Task: estimate the PET-MAD-S 1.6 (machine-learned potential) result for MgPb3S3Se in R3m (+1.5% biaxial strain in the (0001) plane).
Answer: atomic volume 25 A^3/atom

When AgBiS2 (phase not stated) is measured, the formation enthalpy is -118.6 kJ/mol, or -0.3073 eV/atom (298 K, EMF).
Task: estimate the PBEsol+D3(BJ) result for AgBiS2 in R-3m (remark: doubtful: it includes the strain energy of another functional's geometry).
Answer: formation energy -0.4 eV per atom